Calculated properties

r2SCAN linear response, Monte Carlo predicts that monoclinic CuRuO$_{3}$ (#5) has a Néel temperature by linear response of 220 K.

r2SCAN linear response, Monte Carlo predicts that CsMoF4 (P4/mmm) has a Néel temperature by linear response of 161 K.

r2SCAN linear response, Monte Carlo predicts that orthorhombic BaFe$_{2}$OSe$_{2}$ (#59) has a Néel temperature by linear response of 300 K.

r2SCAN linear response, Monte Carlo gives RuOF (Pmn21) (transition: Néel) a Néel temperature by linear response of 66 K.